Mg3Na2F8 (C2/m, No. 12)
functional: DFT-r2SCAN
EFG tensor eigenvalue Vzz for Na: -0.46 ×10²¹ V/m²
sodium electric field gradient (EFG) asymmetry parameter: 0.05
magnitude of the Na quadrupole coupling constant: 1.15 MHz
highest ν_NQR(Na): 0.576 MHz

FeCo3Ac4O12 (P-1, No. 2)
functional: r2SCAN+U
enthalpy of formation: -2.6 eV atom⁻¹

Sr2NiTaO6 (Fm-3m)
functional: r2SCAN+U
atomic volume: 12 Å3/atom

Be2ZnCl6 (C2/c, No. 15)
functional: DFT-r2SCAN
energy above the convex hull: 15 meV/atom
cohesion energy: 3.42 eV atom⁻¹
crystal density: 2.40 g cm⁻³

RhNi8Co2 (C2/m, No. 12)
functional: DFT-r2SCAN
local magnetic moment on Co: 2.03 μB
local magnetic moment on Rh: 0.75 μB

Mn11ZnO16 (C222, No. 21)
functional: r2SCAN+U
depth of the other spin channel's band edge below the valence band maximum: 0.08 eV
energy of the other spin channel's band edge above the conduction band minimum: 0.00 eV

IrGd3 (Pnma, No. 62)
functional: DFT-r2SCAN
average Bader volume of Gd: 25.6 Å^3
average Bader volume of Ir: 35.3 Å^3

ZnCuF6 (P-31c, No. 163)
functional: DFT-r2SCAN
remark: metallic, and in good metals electrons carry most of the heat
B/G: 1.55
longitudinal elastic wave velocity (vl): 4.73 km/s
transverse speed of sound: 2.78 km/s
mean sound velocity vm: 3.08 km/s
Debye temperature: 411 K
minimum lattice contribution to the thermal conductivity: 1.1 W/(m·K)